rock salt SnSe; LDA (remark: doubtful: the result may have an error that comes from the set-up or the analysis); Hill shear modulus: 34.66 GPa; VRH Young's modulus: 87.65 GPa; VRH Poisson's ratio: 0.264; isotropic aggregate VP: 4.102 km/s; shear sound speed (polycrystalline): 2.322 km/s; elastic Debye temperature θD: 261.1 K [measured: SnSe (Pnma): longitudinal speed of sound 2730 m/s (ultrasonic pulse echo), transverse speed of sound 1250 m/s (ultrasonic pulse echo); SnSe (phase not stated): Debye temperature 210 K (80 K); SnSe (α, Pnma): shear modulus 16 GPa, Young's modulus 39 GPa, Poisson's ratio 0.22]
MnP-type PtSi, (100)-oriented surface, 11.2 Å thick film; PBEsol; average distance from each atom to its closest neighbor: 2.396 Å; vertical distance between the film's topmost and bottommost nuclei: 10.15 Å; shortest interatomic distance: 2.345 Å
monoclinic YGa₂Al₃N₆ (Cm), neutral aluminum vacancy defect (VAl) (site 3 of 3), supercell of 36 atoms; PBE; total spin moment ms of the cell: 2.999 μB; maximum site-projected spin moment: 0.462 μB
monoclinic ZrTi₂FeNi₂ (P2₁/m), (010)-oriented surface, 8.2 Å thick film; PBE (remark: doubtful); workfunction: 3.97 eV
Cu3Au-type MnPt₃, (111)-oriented surface, 8.9 Å thick film; LDA; total magnetic moment per atom: 1.05 μB per atom
orthorhombic InAlN₂ (Pna2₁), (010)-oriented surface, 10.0 Å thick film; HSE06@PBE; electron affinity χ: 3.97 eV
CdSnSi2O7 (C2); PBE (remark: doubtful: it includes the strain energy of another functional's geometry); formation energy: -2.10 eV atom⁻¹
ZrGa2 (Cmmm), (010) surface, 19.5 Å film; LDA; electronic density of states near the Fermi level (within about 0.2 eV): 0.368 states/eV per atom
tetragonal RuFe₂Ni (P4/mmm), (110)-oriented surface, 8.4 Å thick film; LDA (VWN); electronic density of states near the Fermi level (within about 0.2 eV): 1.617 states/eV per atom; degree of spin polarisation around EF: -2.93 %; maximum site-projected spin moment: 2.799 μB
GeSiO4 (C2221), F substituting for O (site 2 of 2), 1 in 16; SCAN (remark: doubtful: it includes the strain energy of another functional's geometry); energy of substitution: 1.11 eV
tetragonal WGeSi (I4mm), antimony dopant on a silicon site (SbSi), 1 in every 9 substituted; PBE; electronic density of states near the Fermi level (within about 0.4 eV): 0.228 states/eV per atom
rhombohedral MgZrN₂ (R3̄m), (112̄0)-oriented surface, 4.8 Å thick film; HSE06; electron affinity χ: 3.14 eV